First-principles data

With LDA, we obtain for Zn replacing Cu (site 2 of 4) in Cu₄Ag₃ [#107] (dopant: Zn, 12.5%) a density of electronic states g(E) within roughly 0.4 eV on either side of the Fermi level of 0.291 states/eV per atom.
Calculations on PtSn₂NbTe₇Se [#6] with LDA yield a density of electronic states g(E) within roughly 0.4 eV on either side of the Fermi level of 0.521 states/eV per atom.
With rVV10, we obtain for a neutral O interstitial in V₂WNbS₈ [#156] (supercell of 36 atoms) a density of electronic states g(E) within roughly 0.4 eV on either side of the Fermi level of 0.442 states/eV per atom, a spin polarization ratio near the Fermi energy of -8.08 %, a total magnetic moment per cell of 4.5 μ_B and a highest spin moment of any atom of 0.845 μ_B.
With r2SCAN+D3(BJ), we obtain for Mo replacing Nb (next to 8 Nb) in RuNb₃ [#123] (substituted fraction x = 1/24) a density of electronic states g(E) within roughly 0.4 eV on either side of the Fermi level of 0.558 states/eV per atom.
With PBEsol, we obtain for the (112̄0) facet of ScYCS [#160] (film 7.1 angstroms in thickness) an electron affinity χ of 2.88 eV.
With r2SCAN+SOC, we obtain for the (100) facet of InPtMg₂Sr [#107] (film 8.7 angstroms in thickness) a work function of 3.35 eV.
With HSE06, we obtain for the (112̄0) facet of TiZrHf₂N₄ [#166] (film 6.3 angstroms in thickness) a calculated band gap of 0.00 eV.
With r²SCAN, we obtain for neutral antisite P on the Au sublattice in AuPd₃La₂P₄ [#115] (supercell of 40 atoms) a mean outward relaxation of the nearest neighbours around the defect of 0.134 Å and a max. displacement of host atoms of 0.357 Å.
With HISS, we obtain for the (101̄1) facet of trigonal lithium hexafluorozirconate (film 9.5 angstroms in thickness) a calculated band gap of 9.69 eV.
With PET-OMat-S (machine-learned potential), we obtain for InMg₂N [#166] a formation enthalpy of -0.50 eV per atom.
Calculations on SrBaGeS₄ [#11] with LDA (remark: doubtful: it includes the strain energy of another functional's geometry) yield a formation enthalpy of -1.57 eV per atom.
Calculations on lanthanum yttrium oxide [#187] with r²SCAN yield a Hill shear modulus of 36.94 GPa, a Hill-averaged Young's modulus of 99.26 GPa, an elastic modulus C11 of 138.3 GPa, an elastic modulus C12 of 89.54 GPa, an elastic modulus C13 of 49.50 GPa and an elastic modulus C33 of 330.1 GPa.
Calculations on a neutral Cd vacancy defect (site 3 of 3) in Cd₃Pb₄S₇ [#8] (42 atoms per supercell, pure elements as reference) with HSE06 (remark: doubtful: it includes the strain energy of another functional's geometry) yield a formation enthalpy of 2.86 eV.
With r²SCAN, we obtain for vanadium replacing Nb in Heusler AlCo₂Nb (substituted fraction x = 1/8) a density of electronic states g(E) within roughly 0.4 eV on either side of the Fermi level of 0.260 states/eV per atom, a spin polarization ratio near the Fermi energy of 90.01 %, a total magnetic moment per cell of 16 μ_B and a highest spin moment of any atom of 1.184 μ_B.
Calculations on a sheet of GeSe [R-3m] (2 layers) with MVS yield a hole effective mass (harmonic mean over directions) of 0.356 m_e.
Calculations on CuPd₆Fe₂ [#69] with PBEsol yield a bulk modulus K of 188 GPa.
With PBEsol, we obtain for Pr replacing La (site 1 of 2) in W₂La₂O₉ [#2] (substituted fraction x = 1/4) (remark: doubtful) a ΔE_sub of 0.72 eV.
Calculations on Sn replacing P in CaSr₂P₂O₈ [#166] (substituted fraction x = 1/8) with PET-OMat-S (machine-learned potential) yield a ΔE_sub of 6.55 eV.
With PBEsol, we obtain for the (100) facet of Zn₂AgBO₄ [#121] (film 11.8 angstroms in thickness) an IP of 6.52 eV.
Calculations on the (112̄0) facet of Rh₃Mn₂Ge [#164] (film 8.5 angstroms in thickness) with MACE-MPA-0 (machine-learned potential) yield a surface energy γ of 1.69 J m⁻².
Calculations on the neutral Cu self-interstitial in Ga₄InCu₃Y₂ [#115] (supercell of 30 atoms) with vdW-DF3-opt2 yield a density of electronic states g(E) within roughly 0.4 eV on either side of the Fermi level of 0.339 states/eV per atom.
Calculations on the (311) facet of Pt₃V [#221] (film 3.5 angstroms in thickness) with PBEsol yield a magnetic moment of 0.30 Bohr magnetons per atom.
With vdW-DF-cx, we obtain for the (001) facet of Cu₂Pd [#139] (film 17.8 angstroms in thickness) (remark: doubtful: it includes the strain energy of another functional's geometry) a surface energy γ of 2.24 J m⁻².
With HSE06, we obtain for the (001) facet of Ga₂Rh₄Mg₅ [#2] (film 22.4 angstroms in thickness) a calculated band gap of 0.00 eV.